We ran a dielectric-dependent hybrid + SOC on the BiGaO₃–LaGaO₃ heterointerface, pseudomorphic on LSAT(001) (remark: this method failed a lab check: barrier for electrons) and found that its electron barrier from the first layer into the second is 1.42 eV.